N occupying the oxygen site in a-InGaZnO₄ cooled from the melt at 270 K/ps, oxygen site, original nearest neighbors: Zn 1.93 Å, In 2.06 Å, In 2.13 Å by DFT-HSE06 (remark: a learned potential made the glass; not checked against measurements, and a related check on crystals missed; a single hole may be bound too weakly; one site in one model) -> (0/-1) charge transition level below the CBM -0.10 eV, acceptor ionization energy (0/-1) 2.54 eV